Simulation summary

With HSE06@PBE, we obtain for Se substituting for Cl (next to 4 Bi, 4 Cl, 4 F and 1 Na) in NaBiF2Cl2 (P4mm) (1 in 8) a computed widest band gap in the vicinity of the Fermi level of 1.756 eV, a computed HOMO-LUMO gap of 1.403 eV, a total spin magnetic moment of the cell of 1 Bohr magnetons and a largest on-site spin moment of 0.319 Bohr magnetons. With SevenNet-0 (machine-learned potential), we obtain for HfTi2VO8 (Cm, #8) a polycrystalline transverse sound velocity of 3.148 km/s and a θD^el of 450.0 K. With r2SCAN meta-GGA, we obtain for the (110) Cd3SeS2 surface (Cmc2_1, #36) (12.6 Å thick film) a CBM depth below vacuum of 4.3 eV. With DFT (PBEsol), we obtain for the (001) surface of LiFeO2 (I41/amd) (4.1 Å film) an average nearest-neighbor distance ⟨dNN⟩ of 1.996 angstrom, a slab thickness d between the centres of the outermost atoms of 2.240 angstrom and a shortest interatomic distance of 1.995 angstrom.